{"compound": "PbTiO₃ (PTO)", "space_group": "Amm2, No. 38", "method": "r2SCAN", "computed direct gap Eg,dir [eV]": 2.627}